DFT results

Ca2RhGeSn (C2/m), (010) surface, 4.4 Å film by PET-MAD-S 1.6 (machine-learned potential) -> surface energy per unit area 1.01 J m-2
orthorhombic perovskite yttrium indate, (0 0 1) face, 8.2 Å thick film by DFT (r2SCAN) -> ionization energy 6.11 eV
inverse perovskite Ca₃SnO, As_Sn, substituted fraction x = 1/8 by MACE-MPA-0+D3(BJ) (machine-learned potential) -> substitution energy E_sub -0.27 eV
SrPt2ZnGe (I-4m2), (100) surface, 6.5 Å film by HISS -> work function Φ 3.92 eV